anatase (titania), vacancy–H defect pair (Vac$_\text{Ti}$–H$_\text{i}$), charge state -3 by r2SCAN (remark: such values missed their lab check, which had only other elements) → Ti 2p E$_{B}$(defective) − E$_{B}$(pristine) in the initial-state picture for an atom 2.7 Å from the defect centre -0.57 eV, Ti 2p E$_{B}$(defective) − E$_{B}$(pristine) in the initial-state picture for an atom 2.8 Å from the defect centre -0.75 eV, Ti 2p E$_{B}$(defective) − E$_{B}$(pristine) in the initial-state picture for an atom 3.2 Å from the defect centre -0.81 eV, initial-state Ti 2p BE shift vs. pristine bulk (one atom at 3.3 Å from the defect center, lower-valued of 2 distinct environments there) -0.71 eV, initial-state ΔE$_{B}$(Ti 2p) w.r.t. perfect crystal (one atom at r = 3.3 Å from defect center, higher-valued of 2 site types at this r) -0.18 eV, Ti 2p E$_{B}$(defective) − E$_{B}$(pristine) in the initial-state picture for an atom 3.4 Å from the defect centre -0.45 eV